Simulation summary

An O atom (bonded to 2 In and 1 Ga; 2.33 Å from the defect) at interstitial H (charge +1; as a hydroxyl; nearest metals Ga at 2.3 Å, Ga at 2.6 Å, In at 2.7 Å, Zn at 3.2 Å and In at 3.2 Å) in In-Ga-Zn oxide (amorphous, 4:1:1 metal atomic ratio) was studied in r2SCAN (remark: not checked against measurements; a learned potential made the glass; without the cell's charged background, about 0.2 eV higher per unit of positive charge; with the core hole its sign may differ), where its initial-state O 1s core-level binding energy shift relative to the O average in the defect-free film equals -0.24 eV and its initial-state O 1s core-level shift (CLS) from the same atom's binding energy in the pristine structure equals -0.45 eV.

Within r2SCAN, an In atom (bonded to 6 O; 3.40 Å from the defect) (the higher in shift of 2 such) at an O vacancy holding one H (charge +1; as H on metal; the missing O was bonded to 2 In and 1 Ga; nearest metals In at 1.9 Å, In at 2.1 Å, Ga at 2.7 Å, Ga at 3.1 Å and Ga at 3.4 Å) in In-Ga-Zn oxide (amorphous, 3:2:1 metal atomic ratio) (remark: not checked against measurements; a learned potential made the glass; without the cell's charged background, about 0.2 eV higher per unit of positive charge; with the core hole its sign may differ) is found to have an initial-state In 1s core-level binding energy shift relative to the In average in the defect-free film of -0.20 eV and an initial-state In 1s core-level shift (CLS) from the same atom's binding energy in the pristine structure of -0.08 eV.

hafnium at the coincidence-lattice interface of molybdenum (110) with the (0001) face of β-phase Si3N4 (Γ = 1/1.05 atoms/nm², 15:2 interface supercell, twisted by 19.5°, Si3N4 lattice strained 3.6% and 1.5%) was studied in RPBE (remark: the same calculation in r2SCAN missed its lab check; an idealized interface, with no sites tried inside the Si3N4; the fracture surfaces are metastable; the parted face has a broken bond, near which the guest sits; includes a transfer of charge that parted faces wouldn't have), where its ΔW_sep per solute atom (Rice-Wang), solute on the Si3N4 fracture surface, negative for embrittlement equals -1.54 eV.

Within rev-vdW-DF2, IrF on Si-terminated IrSi(011) (cell axes b < a < c) pre-covered with 5.1 F/nm² (in-plane cell area 1.57 nm²) (remark: this method missed its lab check on clean surfaces; the surface itself rearranges) is found to have a formation energy w.r.t. Ir(s) + HF(g) + H2(g) of 0.98 eV and a change in adsorption energy relative to the clean surface (positive = weaker binding) of 0.35 eV.